First-principles data

Calculations on Pt grain-boundary diffusion in the (11-21)[1-100] symmetric tilt GB of HCP Ru with r2SCAN meta-GGA (remark: this method missed its lab check) yield an excess energy of Pt on a substitutional site over the most favorable Pt configuration there of 0.00 eV and an energy of the Pt_Ru–V_Ru pair relative to the most stable Pt state there of 1.70 eV.